{"formula": "Al2SbBi", "sg": "P-4m2", "xc": "DFT (PBEsol)", "atomic volume [Å3/atom]": 30.6}